According to PW6B95-D3(BJ)//ωB97X-D3(BJ), the reactant complex of the gas-phase protolysis Al(CH3CH(CH3)O)(CH3)2 + HCl → Al(CH3)2Cl + CH3CH(CH3)OH (multiplicity: singlet) (remark: not checked against measurements) has a 298 K enthalpy referenced to the isolated reactants of -31.0 kJ mol⁻¹.
At the PBE0-D3(BJ)//ωB97X-D3(BJ) level, the post-reactive complex for MoO2F2 + Al(C2H5)3 → MoO2(C2H5)F + Al(C2H5)2F (ligand exchange, gas phase) (multiplicity: singlet) (remark: not checked against measurements) shows a 298 K enthalpy referenced to the isolated reactants of -202.3 kJ mol⁻¹.
According to ωB97M-V//ωB97X-D3(BJ), the complex of WCl4 with CH3Cl produced in the gas-phase abstraction reaction between WCl5 and CH3 (triplet spin state) (remark: not checked against measurements; strong spin-orbit coupling is left out) has a 298 K enthalpy referenced to the isolated reactants of -152.7 kJ mol⁻¹.
At the ωB97M-V//ωB97X-D3(BJ) level, the reactant complex of the gas-phase reaction Si(OCH3)3(CH2CH2CH3) + cyclo[OSiH2OSiH2OSiH2OSiH2] → Si(OCH3)2(CH2CH2CH3)(OSiH2OSiH2OSiH2OSiH2OCH3) (singlet; second reactant: a molecular model of a siloxane ring of four Si; surface modeled: silica) (remark: not checked against measurements) shows a 298 K enthalpy referenced to the isolated reactants of -46.9 kJ mol⁻¹.
At the r2SCAN-D4//ωB97X-D3(BJ) level, the initial complex of AlF3 with SiH2Cl2 on the gas-phase ligand-exchange pathway to AlClF2 + SiH2ClF (multiplicity: singlet) (remark: not checked against measurements) shows a 298 K enthalpy referenced to the isolated reactants of -61.3 kJ mol⁻¹.
According to ωB97M-V//ωB97X-D3(BJ), the reactant complex of the gas-phase ligand exchange CuCl + Zn(C2H5)2 → Cu(C2H5) + Zn(C2H5)Cl (singlet) (remark: not checked against measurements) has a 298 K enthalpy referenced to the isolated reactants of -126.0 kJ mol⁻¹.
According to r2SCAN-D4//ωB97X-D3(BJ), an intermediate of the gas-phase ligand exchange Cu(Me-amd) + SiH3N(CH3)2 → Cu(N(CH3)2) + SiH3N(C(CH3)(NCH3))(CH3) (singlet, with both the old and the new bonds; Me-amd: N,N'-dimethylacetamidinate) (remark: not checked against measurements) has a 298 K enthalpy referenced to the isolated reactants of -132.1 kJ mol⁻¹.
According to PW6B95-D3(BJ)//ωB97X-D3(BJ), the reactant complex of the gas-phase ligand exchange Ru(Me-amd)2(CO)2 + SiH2Cl2 → Ru(Me-amd)Cl(CO)2 + SiH2ClN(C(CH3)(NCH3))(CH3) (singlet; Me-amd: N,N'-dimethylacetamidinate) (remark: not checked against measurements) has a 298 K enthalpy referenced to the isolated reactants of -42.2 kJ mol⁻¹.
At the r2SCAN-D4//ωB97X-D3(BJ) level, the product complex of the gas-phase ligand exchange Rh(acac)(cod) + AlH3 → RhH(cod) + AlH2(acac) (singlet; acac: acetylacetonate, cod: 1,5-cyclooctadiene) (remark: not checked against measurements) shows a 298 K enthalpy referenced to the isolated reactants of -273.6 kJ mol⁻¹.
At the PW6B95-D3(BJ)//ωB97X-D3(BJ) level, the product complex of the gas-phase ligand exchange InCp + AlCl3 → InCl + AlCpCl2 (multiplicity: singlet) (remark: not checked against measurements) shows a 298 K enthalpy referenced to the isolated reactants of -105.6 kJ mol⁻¹.
At the ωB97M-V//ωB97X-D3(BJ) level, the post-reactive complex for Al(CH3)2Cl + SiH2Cl2 → AlH(CH3)Cl + SiHCl2CH3 (ligand exchange, gas phase) (multiplicity: singlet) (remark: not checked against measurements) shows a 298 K enthalpy referenced to the isolated reactants of -49.3 kJ mol⁻¹.
According to PBE0-D3(BJ)//ωB97X-D3(BJ), the post-reactive complex for IrF6 + Al(CH3)2Cl → IrClF5 + Al(CH3)2F (ligand exchange, gas phase) (spin-3/2 state) (remark: not checked against measurements; strong spin-orbit coupling is left out) has a 298 K enthalpy referenced to the isolated reactants of -267.6 kJ mol⁻¹.